Computed values

[r²SCAN+rVV10] MnAsSe₄ (C2/m, monoclinic), absolute temperature 600 K: median mean free path of heat-carrying phonons = 20 nm, v_median of heat-carrying phonons = 2.3 km s⁻¹, median τ of heat-carrying phonons = 7.3 ps
[DFT-r2SCAN] Ta6S (C2/c), at 600 K: median mean free path of heat-carrying phonons = 28 nm, v_median of heat-carrying phonons = 2.1 km s⁻¹, median τ of heat-carrying phonons = 13 ps